DFT results

Crystal  Space group  Case  Theory  Remark  Result
Ti2SiGe  P2/m  +3% biaxial strain in the (001) plane  r2SCAN  -  density of states within about 0.2 eV of the Fermi level 0.517 states/eV per atom
Heusler TiRu2Al  Fm-3m  -  PBEsol  -  density of states within about 0.2 eV of the Fermi level 0.882 states/eV per atom; mean Fermi velocity 3.385 10⁵ m/s; shear modulus (Hill average) 100.8 GPa; Young's modulus (Hill average) 263.6 GPa; elastic constant C11 360.1 GPa; elastic constant C12 163.1 GPa
Au₃CuSn₄  #10  under biaxial strain of -2.4% in the (010) plane, other dimensions fixed  PBE  -  density of states within about 0.2 eV of the Fermi level 0.333 states/eV per atom; energy relative to the unstrained cell 15.63 meV/atom; mean in-plane stress, positive in tension -4.690 GPa
TiNbC₂  #123  -  PBE  -  density of states within about 0.2 eV of the Fermi level 0.326 states/eV per atom; mean Fermi velocity 6.173 10⁵ m/s
Sr2GaVN4  P4mm  -  r2SCAN  -  density of states within about 0.2 eV of the Fermi level 0.071 states/eV per atom
Si₅C₃Ge₂  #160  -  PBE+D3  -  density of states within about 0.2 eV of the Fermi level 0.235 states/eV per atom
Ni₃AgAl₄  #65  (001)-plane biaxial strain: +1.5%  PBE  -  density of states within about 0.2 eV of the Fermi level 0.326 states/eV per atom
NbMoSe4  P-6m2  -  LDA  -  density of states within about 0.2 eV of the Fermi level 0.473 states/eV per atom
V₂MnNi  #123  -  LDA  -  density of states within about 0.2 eV of the Fermi level 1.283 states/eV per atom; mean Fermi velocity 2.350 10⁵ m/s
Hf₃Zr  #25  (010)-plane biaxial strain: +1.2%  r2SCAN  -  density of states within about 0.2 eV of the Fermi level 0.676 states/eV per atom; mean Fermi velocity 4.052 10⁵ m/s
MnCu₃  #65  -  LDA  not the ground state  density of states within about 0.2 eV of the Fermi level 0.512 states/eV per atom; mean Fermi velocity 3.962 10⁵ m/s; spin polarisation near the Fermi level -27.55 %; largest spin moment on one atom 3.093 μB
Ta2Nb3P5  Immm  -  PW91  -  density of states within about 0.2 eV of the Fermi level 0.656 states/eV per atom
L12 PtNi₃  #221  lattice parameters set to PtCu₃ values  PBEsol  -  density of states within about 0.2 eV of the Fermi level 1.687 states/eV per atom; mean Fermi velocity 2.464 10⁵ m/s; spin polarisation near the Fermi level -67.62 %; shear modulus (Hill average) 85.05 GPa; Young's modulus (Hill average) 219.8 GPa; elastic constant C11 251.1 GPa
MoFe₂B₄  #71  uniaxial [001] strain of +1.5%  LAK  doubtful: the cells may be in different spin or electronic states, so their differences needn't come from the stated change  density of states within about 0.2 eV of the Fermi level 0.447 states/eV per atom; spin polarisation near the Fermi level -30.04 %; largest spin moment on one atom 2.088 μB
Ti2ZrMoSi4  Pm  -3% uniaxial strain along [001], other dimensions held  PBE  -  density of states within about 0.2 eV of the Fermi level 0.556 states/eV per atom; energy relative to the unstrained cell 10.68 meV/atom; uniaxial stress, positive in tension -7.394 GPa
Hf₂Zr₃N₅  #12  +1.5% shear, axes [001] and [010]  PBE  -  density of states within about 0.2 eV of the Fermi level 0.317 states/eV per atom